DFT results

When Mg<sub>4</sub>NiCu<sub>2</sub> (0001) [R-3m] (14.0-Å-thick slab) is calculated with r2SCAN meta-GGA, the N(E) within ~0.2 eV of E<sub>F</sub> is 0.460 states/eV per atom.